First-principles data

DFT-r2SCAN predicts that Al at the fcc Rh Σ5 (210)[001] symmetric tilt GB (X_Rh substitutional at the GB, distance to GB plane 3.7 Å, one X atom per 0.81 nm²) (remark: this method missed its lab check) has a segregation energy from a substitutional site in bulk Rh (negative if bound) of -0.03 eV.